Ruddlesden-Popper Ba2O4Zr (001) surface (space group I4/mmm), 20.2-Å-thick slab by DFT-LDA (remark: doubtful: it includes the strain energy of another functional's geometry) => surface energy per unit area 0.7 J m-2
W2MoSi6 (space group C222), (001) surface, 6.6 Å film by rSCAN (remark: doubtful: it includes the strain energy of another functional's geometry) => surface energy per unit area 2.2 J m-2
HfNiSi2 (100) surface (space group Pmn2_1), 7.7-Å-thick slab by PET-OMat-S (machine-learned potential) => surface energy per unit area 1.3 J m-2
LiBGeO4 (space group I-4), (100) surface, 6.8 Å film by DFT-LDA (remark: doubtful: it includes the strain energy of another functional's geometry) => surface energy per unit area 1.5 J m-2
Al2Si2Sr (11-20) surface (space group P-3m1), 8.4-Å-thick slab by WC (remark: doubtful: it includes the strain energy of another functional's geometry) => surface energy per unit area 0.9 J m-2
FeNi (10-10) surface (space group R-3m), 5.8-Å-thick slab by PET-OMat-S (machine-learned potential) => surface energy per unit area 2.3 J m-2
Ag2CuSn (010) surface (space group P2_1/m), 9.1-Å-thick slab by RPBE (remark: doubtful: it includes the strain energy of another functional's geometry) => surface energy per unit area 0.5 J m-2
BrIIn2 (010) surface (space group Amm2), 11.6-Å-thick slab by GGA-PBE (remark: doubtful: it includes the strain energy of another functional's geometry) => surface energy per unit area 0.1 J m-2
Al5P4As (space group R3m), (11-20) surface, 7.8 Å film by r²SCAN (remark: doubtful: it includes the strain energy of another functional's geometry) => surface energy per unit area 1.0 J m-2
AlCu (space group R-3m), (10-10) surface, 4.0 Å film by PET-OMat-S (machine-learned potential) => surface energy per unit area 1.1 J m-2
stishovite (O2Si) (space group P4_2/mnm), (101) facet, 4.5-Å-thick slab by rVV10 (remark: doubtful: it includes the strain energy of another functional's geometry) => surface energy per unit area 1.1 J m-2; vs experiment: O2Si (phase not stated): mean surface energy = 0.307 J/m² (silica)
Al2B3P5 (space group Cm), (010) surface, 6.8 Å film by GGA-PBEsol => surface energy per unit area 1.1 J m-2
B2NP (11-20) surface (space group R3m), 5.8-Å-thick slab by vdW-DF2 (remark: doubtful: it includes the strain energy of another functional's geometry) => surface energy per unit area -0.3 J m-2
ScNi2Si2 (space group I4/mmm), (100) surface, 5.7 Å film by r²SCAN (remark: doubtful: it includes the strain energy of another functional's geometry) => surface energy per unit area 2.1 J m-2
I2Sr (100) surface (space group Pnma), 6.3-Å-thick slab by PET-OMAD-S (machine-learned potential) => surface energy per unit area 0.1 J m-2
Al3As4B (11-20) surface (space group R3m), 5.8-Å-thick slab by GGA-PBE (remark: doubtful: it includes the strain energy of another functional's geometry) => surface energy per unit area 0.6 J m-2
TiRuNiAl (space group P4mm), (110) surface, 8.6 Å film by GGA-PBE (remark: doubtful: it includes the strain energy of another functional's geometry) => surface energy per unit area 1.8 J m-2
ScSi2V (100) surface (space group Pmn2_1), 3.6-Å-thick slab by rSCAN (remark: doubtful: it includes the strain energy of another functional's geometry) => surface energy per unit area 1.8 J m-2
rutile O2Ti (101) surface (space group P4_2/mnm), 5.0-Å-thick slab by Buckingham (force field) => surface energy per unit area 1.8 J m-2; vs experiment: O2Ti (rutile, P42/mnm): mean surface energy = 2.2 J/m² (anhydrous surface)
NSr2 (11-20) surface (space group R-3m), 3.8-Å-thick slab by DFT-LDA (remark: doubtful: it includes the strain energy of another functional's geometry) => surface energy per unit area 0.5 J m-2
AlAs2Sc (11-20) surface (space group R-3m), 5.7-Å-thick slab by optB86b-vdW (remark: doubtful: it includes the strain energy of another functional's geometry) => surface energy per unit area 1.3 J m-2
O4TiZr (110) surface (space group C2/m), 7.3-Å-thick slab by PW91 (remark: doubtful: it includes the strain energy of another functional's geometry) => surface energy per unit area 0.6 J m-2
HfO4Zr (010) surface (space group Pc), 15.1-Å-thick slab by GGA-PBE (remark: doubtful: it includes the strain energy of another functional's geometry) => surface energy per unit area 1.7 J m-2
rutile GeO2 (100) surface (space group P4_2/mnm), 17.7-Å-thick slab by DFT-LDA (remark: doubtful: it includes the strain energy of another functional's geometry) => surface energy per unit area 1.3 J m-2
B20 AlPt (001) surface (space group P2_13), 9.8-Å-thick slab by PET-OMAD-S (machine-learned potential) => surface energy per unit area 1.6 J m-2
Cl6K2W (111) surface (space group Fm-3m), 5.8-Å-thick slab by GGA-PBE => surface energy per unit area 0.1 J m-2
Al2S3 (10-10) surface (space group R-3c), 7.0-Å-thick slab by PET-OMat-S (machine-learned potential) => surface energy per unit area 0.3 J m-2
CdNSbSi (11-20) surface (space group P3m1), 7.8-Å-thick slab by SevenNet-0 (machine-learned potential) => surface energy per unit area 0.3 J m-2
ScGaN2 (space group P3m1), (11-20) surface, 8.4 Å film by GGA-PBE => surface energy per unit area 1.3 J m-2
MgO2Zn (11-20) surface (space group P3m1), 4.9-Å-thick slab by PET-MAD-S 1.6+D3(BJ) (machine-learned potential) => surface energy per unit area 1.6 J m-2
CsCNS (space group Pnma), (100) surface, 11.9 Å film by r²SCAN => surface energy per unit area 0.1 J m-2
beta-N4Sn3 (0001) surface (space group P6_3/m), 5.2-Å-thick slab by GGA-PBEsol => surface energy per unit area 1.7 J m-2